First-principles data

Task: estimate the DFT (LDA) result for Al₅PAs₃Sb [R3m, No. 160].
Answer: lattice constant a 4.028 angstrom, c 49.45 angstrom, calculated density 3.673 g cm⁻³, average nearest-neighbor distance ⟨d_NN⟩ 2.439 angstrom and minimum interatomic distance 2.362 angstrom

Q: What does PBE0@PBE give for the (010) surface of SiO2 [Pna21] (17.8 Å film)?
A: The valence band maximum below the vacuum level is 9.87 eV.
Experimentally, SiO2 (amorphous) has an ionisation energy of 9.4 eV.

Q: What does rev-vdW-DF2 give for an isolated sheet of GeSb₂Se₂Te₂ [R3m, No. 160] (1 monolayer)?
A: The average nearest-neighbor distance ⟨d_NN⟩ is 2.880 angstrom, the out-of-plane distance between the outermost atoms is 10.52 angstrom and the lattice constant a is 4.123 angstrom.

Task: estimate the HSE06@PBE result for an isolated sheet of HfSSe [P2/m, No. 10] (N = 3 layers).
Answer: valence band maximum below the vacuum level 6.26 eV

Q: What does DFT-PBE give for the (110) surface of Ta₃Hf₂C₅ [I4/mmm, No. 139] (film thickness 4.5 Å)?
A: The work function Φ is 3.13 eV.

Task: estimate the GW (G0W0@PBE) result for B4 ZnO.
Answer: calculated largest gap near E_F 1.866 eV and calculated ε(lowest unoccupied) − ε(highest occupied) 1.866 eV
In the lab, it shows a band gap of 3.37 eV (300 K).

Q: What does DFT-PBE give for the (100) surface of HInO₂ [Pmn2₁, No. 31] (film thickness 10.0 Å)?
A: The surface energy per unit area is 1.08 J/m2.

Q: What does DFT-r2SCAN give for AlMn₈NbZr₂ [P3m1, No. 156] (remark: doubtful)?
A: The magnetic moment is 0.65 μB per atom.

Task: estimate the PET-OMat-S+D3(BJ) (machine-learned potential) result for In₃Al₃AsP₂Bi₃ [Cm, No. 8].
Answer: Hill shear modulus 24.58 GPa, isotropic Young's modulus in the Voigt–Reuss–Hill (VRH) scheme 63.30 GPa, ω_max(Γ) of the simulation cell 407.5 cm⁻¹, energy of mixing ΔE_mix (reference states: InAlAsBi and InAlPBi, both in space group R3m) -0.453 meV/atom, isotropic Poisson ratio (VRH) 0.288 and longitudinal wave velocity of the polycrystalline aggregate 3.825 km/s

Task: estimate the DFT (LDA) result for an isolated sheet of 1T-TaS₂ [P3̄m1, No. 164] (N = 2 layers).
Answer: cleaving energy 0.30 J/m2

Q: What does MACE-MPA-0 (machine-learned potential) give for Al₆Ni₂Rh₂PtIr [I4mm, No. 107]?
A: The Hill shear modulus is 72.92 GPa, the isotropic Young's modulus in the Voigt–Reuss–Hill (VRH) scheme is 194.6 GPa, the ω_max(Γ) of the simulation cell is 350.2 cm⁻¹ and the energy of mixing ΔE_mix (reference states: IrRhNiAl₃ and PtRhNiAl₃, both in space group P4mm) is 6.725 meV/atom.

Q: What does PBE+D4 give for a sheet of delta-GaSe [P63mc] (1 layer)?
A: The valence band maximum below the vacuum level is 5.84 eV.
In the lab, GaSe (phase not stated) shows an ionisation energy of 5.4 eV.

Q: What does DFT-PBE give for a Se atom occupying a P lattice site (Se_P) (site 2 of 2) in In₃P₂As [P3m1, No. 156] (1 of 8 replaced)?
A: The calculated ε(lowest unoccupied) − ε(highest occupied) is 0.000 eV.

Q: What does DFT-r2SCAN give for the (010) surface of TaAsP [C2/m, No. 12] (film thickness 10.0 Å)?
A: The work function Φ is 4.71 eV.

Q: What does DFT-PBE give for the (010) surface of NbWMo [Fmm2] (9.0 Å film)?
A: The DOS near E_F (about ±0.2 eV) is 0.740 states/eV per atom.

Q: What does SevenNet-0 (machine-learned potential) give for the (100) surface of AgAu₃Pd₂ [C2/m, No. 12] (film thickness 6.9 Å)?
A: The surface energy per unit area is 0.97 J/m2.